Simulation summary

- Si substituting for Co at the Σ3 (112)[1-10] symmetric tilt grain boundary in fluorite CoSi2, 0.96 solute atoms per nm²: LAK + Landauer transport (remark: the same calculation in r2SCAN missed its lab check on pure metals' clean boundaries; may not be converged) change in specific resistance relative to the clean grain boundary -0.5 fΩ m², areal resistance 1.31 fΩ m², mean electron reflectivity 51.3 %, Landauer conductance per unit area 0.3927 ×10¹⁵ S/m²
- gaseous RuCl2(CO)2⁺, doublet, cation of: dicarbonyldichlororuthenium: ωB97X-D3(BJ) (remark: a ground state's spin is unsure) energy of zero-point vibrations 0.540 eV, lowest harmonic frequency 59 cm-1, highest normal-mode frequency (harmonic) 2305 cm-1
- hydroxyl-covered monoclinic HfO2(-111) with OH densities of 2.3 nm⁻² (terminal) and 2.3 nm⁻² (bridging), Si atom (bonded to O and 3 C) of intact adsorbed SiMe3(OMe), coverage 0.76 per nm²: r²SCAN ΔSCF on r²SCAN+rVV10 geometries (remark: its lab check passed, but had no case like this; at best metastable, as a reacted form is lower) Si 2p3/2 BE (vs. E_vac of the adsorbate-free surface, one-point calibration to experiment) 106.56 eV
- solid Mo(iPr-amd)(C5Me5)(NtBu), molecular crystal, space group P212121, 4 formula units per primitive cell: rev-vdW-DF2 (remark: this method missed its lab check on differences between like compounds; this functional's sublimation energies depend on the pseudopotentials) static energy of sublimation ΔE_sub, phonons and molecular vibrations excluded 132.4 kJ mol⁻¹, ΔH_sub(298 K) estimated as ΔE_static − 2RT 127.4 kJ mol⁻¹, ΔE (crystal → unrelaxed gas-phase molecules) 136.1 kJ mol⁻¹, ΔE_relax (isolated molecule, crystal geometry → optimized geometry) -3.7 kJ mol⁻¹
- amorphous InGaZnO4 (cooled at 3 K/ps), O atom (bonded to 2 In and 2 Zn; 3.58 Å from the defect) at interstitial H (charge +1; as a hydroxyl; nearest metals In at 2.5 Å, In at 2.7 Å, In at 2.7 Å, Zn at 2.7 Å and Ga at 2.7 Å): DFT (r2SCAN) (remark: such values missed their lab check; a learned potential made the glass; the sign means little, as η is near 1) ¹⁷O NMR quadrupolar coupling parameter C_Q 1.87 MHz, EFG asymmetry parameter η 0.97
- gaseous MoBr(CO), name: bromo(carbonyl)molybdenum: binary-encounter-Bethe (BEB) theory on Hartree-Fock orbitals with an ωB97M-V threshold (remark: not checked against measurements; Hartree-Fock's electronic state may differ from DFT's) maximum total ionisation cross section by electron impact 11.9 Å², incident electron energy at maximum ionization cross section 69 eV
- Ir [Fm-3m], randomly placed Cu atoms on Ir sites, 2.9 per 100 lattice sites: DFT (PBEsol) typical nearest-neighbor distance d(Cu–Cu) 4.47 Å, typical nearest-neighbor distance from Cu to Ir 2.69 Å, typical nearest-neighbor distance d(Ir–Ir) 2.70 Å
- amorphous SiOₓ with x = 1.75 (modelled as Si40O70), reaction Si-Si + H2O → Si-OH + H-Si of one molecule with one Si-Si bond, at one 2.35 Å bond picked for a low product and as typical, with the attacked Si bonded to 3 O and 1 Si, and the leaving Si to 3 O and 1 Si at angles of 102°, 103° and 132° to the bond, with the molecule beside it, before it reacts: r²SCAN+rVV10 (remark: the glass is a bond-switching model) r(Si_attacked···Si_leaving) 2.34 Å, distance between the attacked Si and the O of the molecule 3.33 Å, r(O_mol···H_transferred) 0.97 Å, leaving Si–transferred H separation 3.36 Å
- SiHCl3 adsorbed on the (10-12) facet of TaSi2 with Si as the terminating layer: rev-vdW-DF2 (remark: some starts fell apart, so it may be short-lived) d_max(Cl-Si) within the adsorbate 2.05 Å, Si-H bond length of the adsorbed species 1.48 Å
- elementary step CH3NC(CH3)NC* + * → CH2NC(CH3)NC* + H* on Ru(10-15): harmonic transition-state theory on optB88-vdW//rev-vdW-DF2 (remark: the same calculation in rev-vdW-DF2 missed its lab check on barriers) log10 kf(200 °C) in s⁻¹ 8.4, log10 kf(300 °C) in s⁻¹ 9.1, log10 kf(400 °C) in s⁻¹ 9.5, log10 of the reverse reaction rate per site in s⁻¹ at unit coverages and 300 °C 5.3
- aqueous cleavage of the Si-O bond of Si(CH3)3-OSiH3 (a cluster model of a low-k organosilicate) by water (helped by F⁻), 3 further explicit waters, etchant at 1 mol/L, direct path with no adduct: LC-ωPBE-D3(BJ)/SMD//B3LYP-D4 (remark: this method missed its lab check; the change with temperature is unreliable) per-bond log10 TST rate (rate in s⁻¹) for 1 M etchant at T = 80 °C -6.4
- GaN(0001) with 3/4 ML of F (1 ML = one per top-layer Ga atom), surface F atom (bonded to 2 Ga; 0.5 Å below the surface's top heavy atom; one of 6 alike): HSE06 ΔSCF on r²SCAN+rVV10 geometries (remark: its lab check passed, but had no case like this; the slab has an unscreened polarization field) F 1s core-electron binding energy (CEBE) relative to vacuum after calibration to a single measured line 691.26 eV
- a regular In-O bond near the interface of amorphous SiO2 on amorphous InGaZnO4 (model 2), 0.2 Å into the amorphous SiO2 from interface 2, total charge 0, reaction: In-O + H2O → In-OH + H-O: r²SCAN+rVV10 (remark: one path at one site in one model; the bonds that change differ from those named; not checked against measurements) ΔETS vs. neutral site + H2O(g) 0.57 eV, final-state energy relative to the isolated neutral site and gas-phase H2O 0.02 eV
- reaction NiCl* → Ni* + Cl* on Al/Ni-terminated NiAl(110) precovered with 7.5 Al(CH3) per nm², 0.94 nm² cell: optB88-vdW//rev-vdW-DF2 (remark: the same calculation in rev-vdW-DF2 missed its lab check on clean surfaces' barriers; the barrier may be too high, as the path starts above the reactants' lowest state; the layer rearranges into a higher form than its reference, and a lower one may exist; a reactant or product has no intact minimum) transition-state destabilization relative to the clean surface, both energies referenced to the gas (positive = less stable) 0.40 eV
- near-interface Si dangling-bond defect (two Ge neighbors, one Si neighbor) in HfO2/SiO2/strained Si0.75Ge0.25(001) (lattice-matched in plane to Si), 0.6 Å into the Si0.75Ge0.25 from interface 4, the lower (001) face of Si0.75Ge0.25 against SiO2, total charge 0, reaction: Si• + NH3 → Si-NH2 + H: LC-ωPBE (remark: one path at one site in one model; the bonds that change differ from those named; the released atom ends up bonded, not free; not checked against measurements) ΔE‡ (forward) 1.47 eV, back-reaction barrier, Eb,rev 0.66 eV, reaction energy 0.81 eV
- Sc-doped layered hexagonal AlN (50% of cation sites, layers held flat), clamped to the wurtzite phase's (0001) plane at -1% biaxial strain, one quasi-random Al24Sc24N48 cell: DFT (r2SCAN) (remark: not checked against measurements) unit-cell parameter a 3.343 Å, unit-cell parameter c 4.525 Å